Simulation summary

crystal & space group & case & theory & remark & result \\
\hline
bare SrO-terminated tetragonal SrTiO3(001) & - & etch step CF4(g) → CF3 (on 1 O and 1 Sr) + F (on 4 Sr and 1 Ti) (CF4 breaking its C-F bond), 1.21 nm² surface cell & rev-vdW-DF2//r2SCAN+rVV10 & not checked against measurements & ΔE_ads before reaction (negative if bound) -0.21 eV; reaction energy with the separated reactants as the zero of energy -3.17 eV \\
gaseous C2F & - & name: fluoroethynyl radical & ωB97M-V//ωB97X-D3(BJ) & - & adiabatic ionization energy (AIE) 11.03 eV; adiabatic electron affinity 3.14 eV \\
Cu2O(100) surface bearing 5.6 bridging OH groups per nm², representing the native oxide of copper & - & reaction [C2H5O]* + Ru(EtCp)2 → EtCp* + [C2H5O]Ru(EtCp) (Ru(EtCp)2 = bis(ethylcyclopentadienyl)ruthenium) at a full inhibitor layer of ethanol (bound by EtOH + OH* → C2H5O* + H2O; 5.6 per nm²), supercell area 1.43 nm², p_gas = 10 Pa & transition-state theory on HSE06-D3(BJ)//r2SCAN+rVV10 & not checked against measurements; from a constrained structure, not a true saddle; with estimated vibrations & Arrhenius activation energy Ea with the adsorbed state as initial state, T = 250 °C 6.11 eV; log10 of the rate constant from the adsorbed state in s⁻¹ at 250 °C -44.8; log10 of the reaction probability at 250 °C -58.4 \\
(001)-(2×1) surface of Si, clean away from the reaction site & - & reaction BH* → B* + H* (decomposition of an adsorbed fragment; the group's H moves to a surface Si atom that is bonded to its site) bridging neighbouring atoms of two dimers in one row (Si and Si), 2.36 nm² surface cell & r2SCAN+rVV10 & a state with two lone dangling bonds may have a lower, spin-polarized form; its electronic state is in doubt; the surface rearranged as it relaxed & zero-point energy correction to the reaction energy -0.03 eV \\
a-SiO2 with 4.1 surface OH sites per nm² & - & etch step (*O)SiF3 + H2(g) → *OH + SiHF3(g) (H2 breaking the last Si-O back bond; once the site has reacted with 2 HF), Si site with initial Si-F bond lengths of 1.56, 1.57 and 1.57 Å and Si-O of 1.60 Å, cleavage of the 1.60 Å bond, 1.45 nm² surface cell & RPBE//r2SCAN+rVV10 & not checked against measurements; one patch of a glass that a learned potential made; one site of one small amorphous model; the surface is metastable, as it has a lower form & ΔE_ads prior to reaction (< 0 when bound) 0.02 eV; reaction energy from separated reactants to separated products 0.77 eV; energy of reaction for the most favourable site examined, with reactants and products at infinite separation 0.62 eV; relative energy of the adsorbed product state (separated reactants = 0) 0.75 eV \\
(1 1 0)-oriented CuAl surface & C2/m & outer planes as cut: Cu/Cu/Al/Cu at depths of 0.0/0.4/0.6/1.0 Å, axes: 12.1 × 4.1 × 6.9 Å & RPBE//rev-vdW-DF2 & not checked against measurements & work function φ 4.3 eV \\
fcc Rh(111) with 4.0 nm⁻² of Cl, randomly deposited and then annealed & - & average of 2 samples, 100 Å² surface supercell & LAK + Boltzmann transport & the same calculation in r2SCAN missed its lab check & drift-momentum loss fraction 1 − p on electron scattering (specular = 0) 0.918; resistivity increase due to surface scattering times film thickness, per surface, for thick films 4.75 μΩ cm nm \\
amorphous Si3N4 surface with 4.3 NH2 nm⁻² and 4.3 NH nm⁻² & - & reaction N-H* + SiH3(nBu) → N-SiH2(nBu)* + H2 (SiH3(nBu) = butylsilane), 1.16 nm² supercell & r2SCAN+rVV10 & not checked against measurements; its edge-sharing tetrahedra may be unusually reactive; one patch of a glass that a learned potential made; the slab has a lower form & reaction energy with the products still adsorbed, referenced to the separated reactants -0.93 eV; reaction energy from the separated reactants to the separated products -0.86 eV; desorption energy of the gaseous by-product 0.07 eV \\